Computed values

Task: estimate the r²SCAN+rVV10 with HSE06 band edges result for Ge vacancy in GeS (space group P21/m) (remark: The perfect crystal gains by a distortion that a defect or a carrier set off in another calculation, so it is probably unstable at 0 K, and these numbers are for the undistorted form).
Answer: acceptor ionization energy (0/−1) 0.01 eV, E_CBM - E(0/−1) 0.46 eV, E(−1/−2) - E_VBM 0.03 eV and E_CBM - E(−1/−2) 0.44 eV

Q: What does r2SCAN give for the (101̄1) facet of Pt₄Zr₃ (space group R3̄) (terminated by Zr over Pt and Pt)?
A: The E_vac − EF is 4.05 eV.

Task: estimate the r²SCAN with HSE06 band edges result for a fluorine-on-sulfur substitution (F_S) in ordered Mg₀.₈Hg₀.₂S (space group R3m) (3a site, fractional coordinates 0, 0, 0.95, growth limit where the defect forms most readily) (remark: further charges may be stable).
Answer: defect formation energy of the +1 charge state for EF at the valence band edge 0.32 eV and defect formation energy of the -1 charge state for EF at the valence band edge 2.80 eV

Task: estimate the r²SCAN+rVV10 result for the (101̄1) facet of TiCe₃Sb₅ (space group P6₃/mcm) (terminated by CeSb over Sb and, on the other side, terminated by Sb over Ce).
Answer: average surface energy 1.07 J/m² and isotropic part of the mean tensile surface stress 0.6 N/m

Task: estimate the HSE06 result for the (110) facet of GaAgGeO₄ (space group I4̄) (terminated by O over Ge, from the bulk band edges).
Answer: electron affinity (EA) 5.41 eV

Task: estimate the r²SCAN+rVV10 result for a self-trapped electron in C₁₀H₁₀N₂S₆Zn (space group C2/c).
Answer: self-trapping energy EST 0.55 eV, level depth from the CBM (E_CBM − E) 1.45 eV and distortion energy E_dist 0.90 eV

Task: estimate the r2SCAN result for the (100) facet of Ca₂GeB₂O₇ (space group P4̄2₁m) (terminated by O over Ca).
Answer: surface formation energy 0.90 J/m²

Q: What does r²SCAN with HSE06 band edges give for antisite lead on the zirconium sublattice (Pb_Zr) in Ti₂ZrPb₃O₉ (space group Cm)?
A: The E(0/−2) - E_VBM is 1.77 eV and the E_CBM - E(0/−2) is 1.61 eV.

Task: estimate the r²SCAN+U+rVV10 result for the (10-10) surface of CsNiBr3 (space group P63/mmc) (ending in Cs over Br).
Answer: calculated surface band gap 2.76 eV

Task: estimate the r2SCAN result for the (001) surface of SrNi2P2 (space group I4/mmm) (ending in half a plane of Sr over P).
Answer: mean of the two principal surface stresses (tension positive) 0.9 N/m

Q: What does r²SCAN+rVV10 give for Zn₂SrBa₂Ge₂ (space group R3̄m)?
A: The nearest-neighbour bond length d(Zn–Ge) is 2.52 angstrom, the nearest-neighbour bond length d(Sr–Zn) is 3.37 angstrom and the nearest-neighbour bond length d(Ba–Ge) is 3.43 angstrom.

Q: What does r2SCAN give for the (001) facet of Ga₃PdSr (space group Cmcm) (terminated by a half-occupied layer of Ga over SrPdGa)?
A: The E_vac − EF is 3.81 eV.

Q: What does HSE06 give for the (210) surface of NaPrTe2 (space group Fd-3m) (ending in NaPrTe2 over NaPrTe2, from the bulk band edges) (remark: 4f levels left out)?
A: The ionization energy is 5.20 eV.

Task: estimate the r²SCAN with HSE06 band edges result for a fluorine-on-oxygen substitution (F_O) in bodieite (Bi₂SO₁₀Te₂) (8f site at (0.2, 0.27, 0.62)) (remark: further charges may be stable).
Answer: E(+1/−1) - E_VBM 3.05 eV and E_CBM - E(+1/−1) 1.89 eV

Task: estimate the r2SCAN result for a self-trapped hole in Ag3PSe4 (space group Pmn21) (remark: no self-trapped carrier was found).
Answer: self-trapping energy EST 0.00 eV

Task: estimate the r²SCAN with HSE06 band edges result for a vanadium-on-indium substitution in Mo₂InBi₃O₁₂ (space group C2/c).
Answer: ZPL energy for hole capture by the +1 charge state 2.09 eV, Franck-Condon shift dFC for capture of a hole by a center of charge +1 1.06 eV, ⟨ħω⟩ (h⁺ capture, initial q = +1) 53 meV, classical barrier height Eb for nonradiative h⁺ capture at q = +1 0.25 eV, luminescence band maximum for radiative capture of a hole by the defect with charge +1 1.03 eV and emission linewidth at 300 K for hole capture by the +1 charge state 0.63 eV